Computed values

compound, symmetry, theory, result
Y2NiSb, Amm2, r2SCAN, magnitude of the Sb quadrupole coupling constant 83.9 MHz; highest Sb NQR frequency 24.8 MHz
monoclinic CsInF4·2H2O, "C2/c, no. 15", r2SCAN, magnitude of the In quadrupole coupling constant 51.2 MHz; highest In NQR frequency 8.37 MHz; electric field gradient V_zz at O -12.2 ×10²¹ V/m²; EFG asymmetry parameter η at the O site 0.61; magnitude of the O quadrupole coupling constant 7.55 MHz; highest O NQR frequency 2.13 MHz
hexagonal VSc2B6, "P6/mmm, no. 191", r2SCAN, magnitude of the V quadrupole coupling constant 3.25 MHz; highest V NQR frequency 0.697 MHz; electric field gradient V_zz at B -0.64 ×10²¹ V/m²; EFG asymmetry parameter η at the B site 0.79; magnitude of the B quadrupole coupling constant 0.624 MHz; highest B NQR frequency 0.343 MHz
orthorhombic Pd3TaTi2, "Cmmm, no. 65", r2SCAN, magnitude of the Ta quadrupole coupling constant 191 MHz; highest Ta NQR frequency 37.8 MHz
monoclinic CoSr2SbO6, "P21/c, no. 14", r2SCAN+U, magnitude of the Co quadrupole coupling constant 140 MHz; highest Co NQR frequency 29.9 MHz; electric field gradient V_zz at Sb 7.81 ×10²¹ V/m²; EFG asymmetry parameter η at the Sb site 0.06; magnitude of the Sb quadrupole coupling constant 103 MHz; highest Sb NQR frequency 30.7 MHz
orthorhombic ScCuEuS3, "Cmcm, no. 63", r2SCAN, magnitude of the Cu quadrupole coupling constant 4.94 MHz; highest Cu NQR frequency 2.64 MHz; electric field gradient V_zz at Sc 0.66 ×10²¹ V/m²; EFG asymmetry parameter η at the Sc site 0.43; magnitude of the Sc quadrupole coupling constant 3.51 MHz; highest Sc NQR frequency 0.738 MHz
LaIrCuGa2, P4/nmm, r2SCAN, magnitude of the Cu quadrupole coupling constant 4.21 MHz; highest Cu NQR frequency 2.11 MHz
rhombohedral Sn2Cu2Mg2Ca, "R-3m, no. 166", r2SCAN, magnitude of the Mg quadrupole coupling constant 2.39 MHz; highest Mg NQR frequency 0.717 MHz; electric field gradient V_zz at Cu 3.54 ×10²¹ V/m²; EFG asymmetry parameter η at the Cu site 0.00; magnitude of the Cu quadrupole coupling constant 18.8 MHz; highest Cu NQR frequency 9.41 MHz
NiMoO4, P21/c, r2SCAN+U, magnitude of the Mo quadrupole coupling constant 3.41 MHz; highest Mo NQR frequency 0.987 MHz
tetragonal Pt4TiLa2Ge3, "P-4m2, no. 115", r2SCAN, magnitude of the Ti quadrupole coupling constant 5.73 MHz; highest Ti NQR frequency 1.23 MHz
tetragonal Al2MoV5, "I4/mmm, no. 139", r2SCAN, magnitude of the Al quadrupole coupling constant 4.92 MHz; highest Al NQR frequency 1.48 MHz
orthorhombic Pd5LaGe2, "Immm, no. 71", r2SCAN, magnitude of the Ge quadrupole coupling constant 38.3 MHz; highest Ge NQR frequency 6.33 MHz